Calculated properties

According to r²SCAN with the gap of HSE06, with independent particles, BeAs$_{2}$ (space group C2/c) has a highest principal refractive index at 1550 nm of 3.40. According to r²SCAN with the gap of HSE06, with independent particles, AgAl$_{2}$P$_{5}$ (space group I$\bar{4}$2m) has a highest principal refractive index at 1550 nm of 3.23. At the r²SCAN+rVV10 with the gap of HSE06, with independent particles level, Zn$_{4}$Sb$_{2}$Te$_{3}$ (space group P222$_{1}$) shows a highest principal refractive index at 1550 nm of 3.16. According to r²SCAN with the gap of HSE06, with independent particles, alpha-B has a highest principal refractive index at 1550 nm of 3.09. At the r²SCAN with the gap of HSE06, with independent particles level, CuAlGeSiAs$_{4}$ (space group I$\bar{4}$) shows a highest principal refractive index at 1550 nm of 3.57. According to r²SCAN+rVV10 with the gap of HSE06, with independent particles, CuAsS$_{2}$ (space group Pnma) has a highest principal refractive index at 1550 nm of 3.64. At the r²SCAN+rVV10 with the gap of HSE06, with independent particles level, In2Te3Se2 (space group C2/m) shows a highest principal refractive index at 1550 nm of 3.74.